{"formula": "ZrHf3Mg3", "sg": "P63/m", "case": "(0001)-oriented surface, 4.9 Å thick layer", "xc": "r²SCAN", "work function Φ [eV]": 3.9}
{"formula": "VCsS3", "sg": "P-1", "case": "(100)-oriented surface, 10.3 Å thick layer", "xc": "PBEsol+DMFT", "calculated VBM–CBM gap [eV]": 0.0}